Simulation summary

| Crystal | Symmetry | Functional | Result |
|---|---|---|---|
| Y2NiGe6 | Amm2, orthorhombic | DFT-r2SCAN | ω_p 4.06 eV; rms electron group velocity at E_F 7.49 ×10⁵ m/s; product of electrical resistivity ρ and carrier mean free path λ 24.0 ×10⁻¹⁶ Ω m²; smallest principal plasma frequency 2.28 eV; max. plasma freq. 5.00 eV; figure of merit ρλ along the optimal transport axis 16.1 ×10⁻¹⁶ Ω m² |
| Y3BC3 | P4/mmm, tetragonal | DFT-r2SCAN | reflectance (λ = 450 nm) 29 %; reflectance (λ = 550 nm) 27 %; reflectance (λ = 633 nm) 30 %; reflectance (λ = 650 nm) 30 % |
| Sc3Cu4Sn2Si2 | Immm, orthorhombic | DFT-r2SCAN | ω_p 3.08 eV; rms electron group velocity at E_F 5.73 ×10⁵ m/s; product of electrical resistivity ρ and carrier mean free path λ 31.2 ×10⁻¹⁶ Ω m²; smallest principal plasma frequency 2.36 eV; max. plasma freq. 3.48 eV; figure of merit ρλ along the optimal transport axis 26.1 ×10⁻¹⁶ Ω m² |
| MnTiO3 | Pnma | r2SCAN+U | average spin moment per Mn atom including induced moments 5 Bohr magnetons |
| K3PaTa2O9 | P-3m1, trigonal | DFT-r2SCAN | 5d orbital population per Ta atom (occupied states) 2.3; normalized first moment of the occupied Ta 5d projected density of states about the VBM -3.44 eV; 2p orbital population per O atom (occupied states) 4.9; normalized first moment of the occupied O 2p projected density of states about the VBM -2.00 eV |
| Mg8AgAu2 | Immm, orthorhombic | DFT-r2SCAN | 4d orbital population per Ag atom (occupied states) 9.9; occupied Ag 4d band centre relative to E_F -5.35 eV; 5d orbital population per Au atom (occupied states) 9.8; occupied Au 5d band centre relative to E_F -5.24 eV |
| Co2NbSe3 | P21/m, monoclinic | r2SCAN+rVV10 | 3d orbital population per Co atom (occupied states) 7.7; occupied Co 3d band centre relative to E_F -2.63 eV; 4d orbital population per Nb atom (occupied states) 4.2; occupied Nb 4d band centre relative to E_F -3.48 eV; 4p orbital population per Se atom (occupied states) 4.5; occupied Se 4p band centre relative to E_F -4.13 eV |
| NaAg2SbS4 | I-42m, tetragonal | r2SCAN+rVV10 | modulus of the sulfur nuclear quadrupole coupling e²Qq/h 29.7 MHz; highest nuclear quadrupole resonance frequency of sulfur 15.2 MHz |
| CoSnS | Pmn21 | DFT-r2SCAN | ε_1 at 633 nm 13; ε″(633 nm) 21 |
| SrCaPdPt | Amm2, orthorhombic | DFT-r2SCAN | CIELAB lightness L* 73; a* value 1; b* value -1; CIELAB chroma C* 2 |
| C8H16N2O6S | C2/c, monoclinic | r2SCAN+rVV10 shifted to the HSE06 gap | long-wavelength refractive index 1.72; high-frequency dielectric constant 2.95; refractive index at 589 nm 1.76; birefringence Δn at long wavelengths 0.293; birefringence at a wavelength of 589 nm 0.346; Abbe value 22 |
| Cs2NaTlI4 | P2/m, monoclinic | r2SCAN with spin–orbit coupling | energy separation of the spin-split valence bands 0.00 meV; VB spin-splitting coefficient α 0.00 eV Å; conduction-band spin splitting 0.00 meV; spin-splitting parameter α of the conduction band 0.00 eV Å |
| NaInTaCl6 | P-31c, trigonal | r2SCAN+rVV10 | magnetization 0.046 T |
| RbLiPuBr5 | C2/c, monoclinic | r2SCAN+rVV10 | m*_DOS (electrons) 12 m_0; electron effective density of states (Nc) at 300 K 1e+21 per cm³; energy of the next same-spin conduction band above the lowest conduction band 0.00 eV; separation between the spin-up and spin-down conduction band minima 1.66 eV; hole density-of-states effective mass 18 m_0; effective density of states in the valence band at 300 K 1.9e+21 per cm³ |
| Ba2MgTe3 | Pnma, orthorhombic | r2SCAN+rVV10 shifted to the HSE06 gap | refractive index n_a at 589 nm 2.62; index of refraction for b-polarized light (589 nm) 2.60; c-axis refractive index at 589 nm 2.62 |
| LaCo3Ni2 | P6/mmm, hexagonal | DFT-r2SCAN | average Bader volume per La atom 19.1 Å^3; average Bader volume per Co atom 13.6 Å^3; average Bader volume per Ni atom 12.9 Å^3 |